DFT results

* (100)-oriented β-ZrF₄ surface, top Zr atom (originally bonded to 6 F) carrying 4 CH3COO (the surface has 4 F fewer), cell area 1.54 nm²: r²SCAN+rVV10 (remark: a state may be metastable) Bader charge on Zr 2.86 e, total net charge on the ligands (Bader) -2.57 e, distance the Zr atom is displaced outwards 0.18 Å, shortest Zr-surface bond distance, d_min 2.10 Å, number of remaining Zr–surface bonds 4
* surface-fluorinated monoclinic ZrO₂(1̄11) (F coverage: 18.0 atoms/nm²), top Zr atom (originally bonded to 6 F; already out on the surface, 6.4 Å from its lattice site) carrying 1 OCH3 (the surface has 1 F fewer), 1.33 nm² supercell with the surface rebuilt: r²SCAN+rVV10 (remark: includes a rearrangement of the surface; the surface has many rebuilt forms, and lower ones may exist; the surface is metastable, as it has a lower form) Bader charge on Zr 2.79 e, total net charge on the ligands (Bader) -0.57 e, distance the Zr atom is displaced outwards -2.73 Å, shortest Zr-surface bond distance, d_min 2.04 Å, number of remaining Zr–surface bonds 6
* amorphous ZrF4, top Zr atom (originally bonded to 6 F) carrying 2 I (the surface has 2 F fewer), 1.39 nm² cell: r²SCAN+rVV10 (remark: one site of one small amorphous model) Bader charge on Zr 2.62 e, total net charge on the ligands (Bader) -0.94 e, distance the Zr atom is displaced outwards -0.10 Å, shortest Zr-surface bond distance, d_min 2.02 Å, number of remaining Zr–surface bonds 5